Calculated properties

Within BLYP, a (001) surface slab of MgRuO4 (ca. 10 Å thick, in the ordered crystal's own setting, outermost O sites occupied by Se) is found to have a work function of 5.17 eV.